* MgCdTe2 in R3m, Pm on Cd's site: HSE (remark: 4f levels left out) trap level E_t − E_v (0/+1) 2.19 eV, trap depth E_c − E_t (0/+1) 0.03 eV
* rutile germanium dioxide in P4_2/mnm, vacancy–As complex (Va_Ge–As_Ge): HSE (remark: As_Ge–v_Ge(+1) can rearrange into a lower defect; the host may rearrange around As_Ge–v_Ge(+1); As_Ge–v_Ge can rearrange into a lower defect; v_Ge(0) can rearrange into a lower defect; the host may rearrange around v_Ge(0); v_Ge can rearrange into a lower defect) association energy (positive means attraction) for Fermi energy at the valence band edge 0.41 eV